Q: What does r²SCAN+rVV10 give for Cmc21 MoP2(010) on Cmcm BaCu4S3(010) (remark: this method failed a lab check: work of separation)?
A: The W_sep is 0.63 J/m².

Q: What does r²SCAN+rVV10 give for Pd(111) in contact with orthorhombic perovskite-type NaTaO₃(001)?
A: The interface spacing is 1.97 Å.

Task: estimate the r2SCAN result for Os₃Lu on an a-HfO₂ substrate (remark: a learned potential made the glass; this method failed a lab check: effective work function on HfO₂).
Answer: eWF 3.766 eV

Q: What does r²SCAN+rVV10 give for AuSn₄(001) (Ccce)/La₂Pd₂O₅(100) (P4₂/m) (remark: this method failed a lab check: work of separation)?
A: The W_sep is 0.89 J/m².

Q: What does r2SCAN give for the a-Sc₀.₅Y₀.₅O₁.₀₉N₀.₂₇/GaN interface (remark: a learned potential made the glass)?
A: The insulator density is 4.328 g/cc and the ε_inf (insulator) is 4.485.

Q: What does r²SCAN+rVV10 give for CoS₂(100) (Pa3̄)/MgAs₄(101) (P4₁2₁2) (remark: this method failed a lab check: work of separation)?
A: The W_sep is 0.52 J/m².

Q: What does r²SCAN+rVV10 give for AlP(111)A (F4̄3m)/RbHoS₂(0001) (R3̄m)?
A: The W_sep is 0.30 J/m², the minimum interfacial distance is 3.50 Å and the interface dipole potential is 1.72 eV.

Task: estimate the HSE06 + SOC result for the Hg₀.₃₇₅Cd₀.₆₂₅Te/In₀.₈₁₂₅Ga₀.₁₈₇₅Sb interface, strained to InSb (110) (remark: a layer has next to no gap; this method failed a lab check: barrier for electrons).
Answer: barrier height for electrons going from Hg₀.₃₇₅Cd₀.₆₂₅Te to In₀.₈₁₂₅Ga₀.₁₈₇₅Sb -0.205 eV

Q: What does r²SCAN+rVV10 give for Fm-3m Au(111) on P42/mnm MgF2(100) (remark: this method failed a lab check: work of separation)?
A: The W_sep is 0.32 J/m².

Task: estimate the r²SCAN+rVV10 result for NdSe(100) (Fm3̄m)/Nb₃Au(100) (Pm3̄n).
Answer: W_sep 2.01 J/m², minimum interfacial distance 2.82 Å and Φ(NdSe) − Φ(Nb₃Au) -1.79 eV

Q: What does r2SCAN give for In_Si substitutional impurity at the TiSi(010)∥Si(110) interface (1.59×10¹⁴ per cm²) (remark: the contact is strongly strained; the reference site may not be converged; an idealized interface; this method failed its lab check)?
A: The solute segregation energy ΔE_seg referenced to a bulk-like site in Si is -1.55 eV, the segregation energy from bulk TiSi is -2.55 eV and the solute partitioning energy from silicon into TiSi is 1.00 eV.

Q: What does r2SCAN give for the Ga₂AsP(001)/PdCu interface?
A: The interface energy is 0.17 J/m².